Calculated properties

K2MgAu9 (Pmm2), (001) surface
functional: RPBE
adsorption energy of whole O2 in RPBE: -0.82 eV